Simulation summary

Crystal, Symmetry, System, Theory, Result
indium gallium zinc oxide (InGaZnO4), P2/m, "Hf-Al pair (Hf(In)–Al(Zn)), ordered mixed crystal", HSE06, binding energy (positive if they attract) (Al_Zn(+1) + Hf_In(+1) → Al_Zn–Hf_In(+2)) -0.19 eV
Mg0.114Zn0.886Te, P63mc, random alloy, r2SCAN+rVV10, formation energy -0.58 eV per atom